Formula	Space group	Functional	Magnitude of the Ag spin magnetic moment with spin-orbit coupling [μB]	Total spin moment (SOC included) [μB per formula unit]
AcAg2HgF8	P-1	r²SCAN	0.32	0.98